Computed values

With RPBE//r2SCAN+rVV10, we obtain for the etch step *RuOF2 + *F → RuOF3(g) (the Ru is an adatom, and takes F from the terrace) on Ru(0001) at a terrace loading of 8.9 F/nm² (simulation cell with a 1.01 nm² cross-section parallel to the surface) (remark: not checked against measurements) a reaction energy to the adsorbed products, before desorption of -0.13 eV.